First-principles data

BaSr₄Zn (110) surface (P4/mmm, No. 123), slab thickness = 8.5 Å
functional: r2SCAN+SOC
surface energy per unit area: 0.38 J/m^2